Computed values

When the reaction Si-H + NH3 → Si-NH2 + H2 of one molecule with one Si-H bond in silicon (amorphous, hydrogenated, 10 at.% H, cell formula H12Si108) (one 1.5 Å Si–H bond picked for a low transition state, attacked Si bonded to H at 1.50 Å and Si at 2.32, 2.36 and 2.37 Å, leaving H bonded to 1 Si) is calculated with r2SCAN+rVV10 (remark: this method missed its lab check on reaction energies; a learned potential made the glass; some cells of the glass have a lower form), the reaction energy (from the free gas and the empty glass, with the by-product removed to the gas, negative if favourable) is -0.34 eV.

We ran DD-r2SCAN on the point defect C(N) in cubic boron nitride (total magnetic moment 1 μB for q = 0 and 0 μB for q = -1) (remark: from an extrapolated curve; such barriers missed their lab check, and real ones can be far lower) and found that its classical capture barrier from the configuration-coordinate curves (hole capture at charge -1) is 0.18 eV and its Marcus capture barrier (hole capture at charge -1) is 0.07 eV.